[HSE06 on r²SCAN+rVV10 geometries] polar Pca2₁ Hf0.25Zr0.75O2 containing Ga on 6.25% of cation sites together with compensating O-site vacancies on 1.56% of O sites, unstressed, one Zr23Hf7Ga2O63 SQS, uniform polarization inversion, SA-type oxygen displacement across the cation planes, Pbcm structure on the path (remark: not checked against measurements): ΔEsw (switching barrier) = 162.4 meV per formula unit